DFT results

With r²SCAN+rVV10, we obtain for Ag1 Cu2 H3 Pd4 in #107 a shear modulus μ of 47 GPa and a modulus of elasticity of 129 GPa.
Calculations on Mg15 Ni1 O16 in #123 with r²SCAN+U yield a mass per unit volume of 3.80 g cm⁻³ and a formation energy with respect to competing phases of 1 meV atom⁻¹.
Calculations on In11 N12 Y1 in #36 with HSE06 yield a HSE06 Fermi surface complexity factor for electrons of 0.9, a HSE06 conduction-band effective mass in the light-mass direction of 0.12 m₀, a me* (HSE06, heaviest direction) of 0.13 m₀, a minimum vertical separation between the two lowest conduction bands near the CBM (HSE06) of 2.62 eV, an assured electron complexity factor (HSE06) of 0.9 and an assured HSE06 electron DOS effective mass of 0.12 m₀.
Calculations on MnP-type PdSi in #62 with r2SCAN yield a bulk modulus B0 of 163 GPa.
Calculations on Co3 Ge5 Li3 Ni2 Ti5 in #119 with r2SCAN yield a formation enthalpy of -0.58 eV atom⁻¹.
Calculations on Dy1 S3 Sc1 in #62 with r²SCANh yield a formation enthalpy of -2.35 eV atom⁻¹.
Calculations on C1 Na1 Nb2 O2 in #194 with r2SCAN yield a shear modulus μ of 91 GPa and a modulus of elasticity of 231 GPa.
With HSE06, we obtain for RuSeS in P213 (temperature: 300) a κph at 300 K along the most thermally conductive direction, from the BTE at the HSE06 level of 30.88 W/(m·K), an average lattice thermal conductivity without isotope scattering at 300 K from the Boltzmann transport equation using HSE06 of 33.33 W/(m·K), a proportion of heat-carrying phonon scattering due to 4-phonon interactions at 300 K (Peierls-Boltzmann equation, HSE06 hybrid functional) of 1.1 %, a cutoff MFP giving half of the total lattice thermal conductivity at 300 K by the BTE with the HSE06 hybrid functional of 122.6 nm, a HSE06 lattice thermal conductivity in the a direction at 300 K from the phonon BTE of 30.88 W/(m·K) and a κ_lat along the b axis at 300 K from the phonon Boltzmann equation in HSE06 of 30.88 W/(m·K).
Calculations on the (011) surface of SrCa3Al2Ge2O12 in Pm with r²SCAN+rVV10 yield a surface energy σ of 1.43 J/m².
With r2SCAN, we obtain for B6 Mg5 O2 in #166 (spin-orbit: if heavy) a r2SCAN logarithmically averaged phonon energy ħω_log, with the spin-orbit coupling correction if any of 62.3 meV, a London magnetic penetration depth of the defect-free crystal (r2SCAN plus any SOC correction) of 55 nm, a r2SCAN superconducting coherence length in the clean limit, including any spin-orbit correction of 52 nm, a r2SCAN Fermi-surface spread of the superconducting gap Δk, including any spin-orbit correction of 174 % and a λep⟨(ħω)²⟩ in r²SCAN, including any correction for spin–orbit coupling of 2864 meV².
With r²SCAN+rVV10, we obtain for Ge1 I3 In1 in #161 a net magnetic moment μ of 0.00 μB/atom.
With HSE06 with spin-orbit coupling where it matters, at 300 K, we obtain for Sr3AgHBrF3 in Imm2 a HSE06 hole DOS mass of 1.51 m₀.